[DFT-r2SCAN] Sr2Mn2PdSb4 (P4mm): enthalpy of formation = -0.74 eV per atom